Simulation summary

crystal, symmetry, case, theory, remark, defect formation energy [eV]
La2O3 (lanthanum oxide), No. 191, "neutral vacant O site, 30-atom host supercell, O-rich regime", PBE, -, 5.82
Pt2Se3Te, No. 164, "neutral Se self-interstitial, 36-atom simulation cell, with respect to the elemental phases", PBE+D3(BJ), -, 2.38
indium gallium aluminum arsenide (InGaAlAs3), No. 44, "neutral antisite In on the Ga sublattice, 30-atom simulation cell, with respect to the elemental phases", MACE-MPA-0 (machine-learned potential), -, 0.27
alpha-Ga4GeO8, No. 12, "neutral antisite Ge on the Ga sublattice (4-fold site), 26-atom simulation cell, with respect to the elemental phases", PBE, -, 2.06
W3MoO12, P4, "neutral Mo-on-W antisite (site 3 of 3), 32-atom cell, from the pure elements", PBEsol, -, 0.79
aluminum gallium nitride (Al3GaN4), No. 221, "neutral N self-interstitial, 32-atom simulation cell, with respect to the elemental phases", SevenNet-l3i5 (machine-learned potential), -, 2.99
CoC2N2S2, C2/m, "neutral C-on-Co antisite, 28-atom cell, from the pure elements", LDA, doubtful: it includes the strain energy of another functional's geometry, 4.84
monoclinic zirconia, -, "neutral vacant O site (3-fold site), 24-atom host supercell, O-rich regime", r2SCAN+D3(BJ)-ATM, -, 6.64
scandium gallium aluminum oxide (ScGaAl2O6), No. 146, "neutral antisite Ga on the Sc sublattice, 40-atom simulation cell, with respect to the elemental phases", MACE-MPA-0 (machine-learned potential), -, 3.96
SC16 gallium arsenide, No. 205, "neutral interstitial Li atom, 32-atom host supercell, As-rich regime", PBEsol, -, 0.54
Hg6Se5Te, No. 156, "neutral vacant Hg site (site 3 of 6), 36-atom simulation cell, with respect to the elemental phases", PBE, -, 1.82
Hg2Sb2Te5, No. 164, "neutral interstitial F atom, 36-atom simulation cell, with respect to the elemental phases", LDA, doubtful: it includes the strain energy of another functional's geometry, -1.72
nickel thallium sulfide (Ni2TlS2), No. 139, "neutral vacant Tl site, 25-atom simulation cell, with respect to the elemental phases", PBEsol, -, 0.50
gold lead phosphide (Au2PbP2), No. 63, "neutral vacant Au site (2-fold site), 30-atom simulation cell, with respect to the elemental phases", PET-MAD-S 1.6 (machine-learned potential), -, 0.87
InAlSb2, P3m1, "neutral Al-on-Sb antisite (site 6 of 6), 36-atom cell, from the pure elements", PBEsol, doubtful, 2.05
tin silicide (SnSi7), No. 35, "neutral vacant Si site (site 3 of 5), 24-atom host supercell, Sn-rich regime", LDA, doubtful: it includes the strain energy of another functional's geometry, 3.55
GaAlNAs, R3m, "neutral Al vacancy, 28-atom cell, from the pure elements", LDA, doubtful: it includes the strain energy of another functional's geometry, 0.99
intermetallic Ru2CoSn, No. 225, "neutral antisite Sn on the Co sublattice, 32-atom simulation cell, with respect to the elemental phases", PET-OMat-S (machine-learned potential), -, -0.52
Ga2PSb, No. 115, "neutral interstitial Li atom, 32-atom simulation cell, with respect to the elemental phases", SevenNet-0 (machine-learned potential), -, -0.57
hafnium niobium aluminum carbide (HfNb3Al2C2), No. 156, "neutral antisite Nb on the Hf sublattice, 32-atom simulation cell, with respect to the elemental phases", rev-vdW-DF2, doubtful: it includes the strain energy of another functional's geometry, 0.47
Ta2O5 (tantalum pentoxide), No. 65, "neutral vacant Ta site, 28-atom host supercell, Ta-rich regime", LDA, doubtful: it includes the strain energy of another functional's geometry, 14.30
Sb4As3Br3, P-1, "neutral Br-on-As antisite (3-fold site), 40-atom cell, from the pure elements", PBE+D3(BJ), -, -0.36
titanium ruthenium oxide (TiRuO4), No. 113, "neutral vacant Ru site, 24-atom simulation cell, with respect to the elemental phases", rSCAN, doubtful: it includes the strain energy of another functional's geometry, 5.09
Ga8P3As3Sb2, No. 6, "neutral antisite As on the Ga sublattice (site 2 of 8), 32-atom simulation cell, with respect to the elemental phases", LDA, doubtful: it includes the strain energy of another functional's geometry, 1.71
beta-Ga2Se3, Cc, "neutral Ga vacancy (site 2 of 2), 30-atom cell, Se-rich", PBEsol, -, 1.44
Li2GeTeO6, No. 146, "neutral vacant Ge site, 40-atom simulation cell, with respect to the elemental phases", PET-OMat-S+D3(BJ) (machine-learned potential), -, 11.01
tantalum niobium carbide (TaNbC2), No. 187, "neutral vacant Nb site, 36-atom simulation cell, with respect to the elemental phases", PBEsol, -, 4.58
palladium nickel silicide (PdNiSi2), No. 31, "neutral vacant Ni site, 32-atom simulation cell, with respect to the elemental phases", PBE, doubtful: it includes the strain energy of another functional's geometry, 1.81
In4PAs3, No. 160, "neutral vacant In site (site 4 of 4), 32-atom simulation cell, with respect to the elemental phases", r2SCAN, doubtful, 3.84
hafnium zirconium titanium nitride (HfZr3Ti2N6), No. 164, "neutral vacant Ti site, 48-atom simulation cell, with respect to the elemental phases", PBEsol, -, 3.87
La2MgIn9, P-3m1, "neutral La interstitial, 36-atom cell, from the pure elements", r2SCAN, -, -1.91
GeSb2Te4 (GST124), No. 160, "neutral vacant Te site (next to 3 Sb), 28-atom simulation cell, with respect to the elemental phases", TPSS, doubtful: it includes the strain energy of another functional's geometry, 1.34